First-principles data

individual copper adatom on a two-monolayer pseudomorphic ruthenium film on Pt(111) by PBEsol (remark: not checked against measurements; the added element's arrangement is assumed) → hopping diffusion barrier in the easiest direction 0.136 eV
Mo single adatom on one-layer WS₂, 3% biaxial stretch by rev-vdW-DF2 (remark: the same calculation in r2SCAN+rVV10 missed its lab check on barriers; the adatom is metastable, as it's lower once it enters or rearranges the surface; it may sink or react before it hops; assumes that the spin changes freely along the path) → hopping diffusion barrier in the easiest direction 1.496 eV
isolated Sn adatom on the bare MgO(100) surface by PBEsol (remark: the same calculation in r2SCAN+rVV10 missed its lab check on barriers; assumes that the spin changes freely along the path) → hopping diffusion barrier in the easiest direction 0.561 eV
isolated Co atom on Cu(100) precovered with 1/4 monolayer of S by RPBE (remark: not checked against measurements; the added element's arrangement is assumed) → hopping diffusion barrier in the easiest direction 1.012 eV
one adsorbed Cl atom on an Os(0001) substrate by RPBE (remark: the same calculation in r2SCAN+rVV10 missed its lab check on barriers) → hopping diffusion barrier in the easiest direction 0.153 eV
single Ge_ad on Si(111) with all top-layer Si atoms singly F-terminated by rev-vdW-DF2 (remark: the same calculation in r2SCAN+rVV10 missed its lab check on barriers; the adatom is metastable, as it's lower once it enters or rearranges the surface; an idealized termination) → hopping diffusion barrier in the easiest direction 0.161 eV
one adsorbed Mg atom on an Pd(100) substrate by RPBE (remark: the same calculation in r2SCAN+rVV10 missed its lab check on barriers; the slab's magnetism may be an artefact) → hopping diffusion barrier in the easiest direction 0.614 eV, barrier for exchange with a surface atom 0.813 eV
single Mo adatom on the Al(111) surface alloy with 25 at.% Mn in the outermost layer by RPBE (remark: not checked against measurements; the search for paths was incomplete; a lower route may have been missed; the adatom is metastable, as it's lower once it enters or rearranges the surface; the adatom is partly embedded, or the surface buckles under it; the added element's arrangement is assumed) → hopping diffusion barrier in the easiest direction 2.111 eV, barrier for exchange with a surface atom 0.369 eV
one adsorbed N atom on an Au(100) substrate by r2SCAN+rVV10 (remark: this method missed its lab check on barriers) → hopping diffusion barrier in the easiest direction 0.209 eV
single Ir adatom on Cu_1ML/Ir(111) (pseudomorphic) by RPBE (remark: not checked against measurements; it's partly embedded in the top layer; the added element's arrangement is assumed) → hopping diffusion barrier in the easiest direction 0.458 eV, barrier for exchange with a surface atom 0.065 eV
isolated Mg adatom on the bare TiN(100) surface by r2SCAN+rVV10 (remark: this method missed its lab check on barriers; the program warned about an electronic state) → hopping diffusion barrier in the easiest direction 0.329 eV
a single Bi adatom on W(211) by PBEsol (remark: the same calculation in r2SCAN+rVV10 missed its lab check on barriers) → hopping diffusion barrier in the easiest direction 0.331 eV, hopping diffusion barrier in the second easiest direction 1.362 eV
a single Ir adatom on monolayer MoTe2 by PBEsol (remark: the same calculation in r2SCAN+rVV10 missed its lab check on barriers) → hopping diffusion barrier in the easiest direction 1.163 eV
a single V adatom on bare TaC(100) by RPBE (remark: the same calculation in r2SCAN+rVV10 missed its lab check on barriers) → hopping diffusion barrier in the easiest direction 0.254 eV
isolated Mg adatom on a 1T-PtSe₂ monolayer by HSE06//r2SCAN+rVV10 (remark: the same calculation in r2SCAN+rVV10 missed its lab check on barriers) → hopping diffusion barrier in the easiest direction 0.218 eV
isolated O adatom on the bare NiAl(110) surface by rev-vdW-DF2 (remark: the same calculation in r2SCAN+rVV10 missed its lab check on barriers) → hopping diffusion barrier in the easiest direction 0.933 eV